Calculated properties

Q: What does r2SCAN+rVV10 give for RbRu2P2 (space group I4/mmm)?
A: The theoretical band gap is 0.00 eV.

Q: What does HSE06 give for lithium aluminum sulfate (space group No. 12)?
A: The theoretical band gap is 7.92 eV.

Task: estimate the G0W0 with spin-orbit coupling result for TlBiO2 (space group C2/c).
Answer: theoretical band gap 2.12 eV

Task: estimate the rev-vdW-DF2 result for lead chloride iodide (space group No. 62).
Answer: theoretical band gap 2.66 eV

Task: estimate the r2SCAN+rVV10 result for In1 Rb1 Si2 Te6 (space group No. 1).
Answer: theoretical band gap 1.73 eV

Q: What does HSE06 give for brannerite-type magnesium metavanadate (space group No. 12)?
A: The theoretical band gap is 4.15 eV.

Q: What does r2SCAN give for the molybdenum beryllium carbide Mo6Be2C7 (space group No. 166)?
A: The theoretical band gap is 0.00 eV.

Task: estimate the HSE06 result for the rubidium lithium tin oxide RbLiSnO2 (space group No. 12).
Answer: theoretical band gap 2.70 eV